Simulation summary

According to PET-OMat-S (machine-learned potential), Pb5SSe2Te2 (space group R3m) (+1.2% biaxial strain in the (0001) plane) has an energy relative to the unstrained structure of 1.704 meV per atom and an average of the two in-plane principal stresses (tension taken as positive) of 0.683 GPa.

At the B3LYP level, FeSb2S4 (space group Pnma) (remark: doubtful) shows a calculated VBM–CBM gap of 1.57 eV.

According to revPBE, Sc2PBr3 (space group P4/mmm) has a formation energy per atom of -1.24 eV per atom.

According to revPBE, orthorhombic Cu₃Ag₃Sb₂ (space group Pmm2, #25) has an electronic density of states near the Fermi level (within about 0.2 eV) of 0.283 states/eV per atom.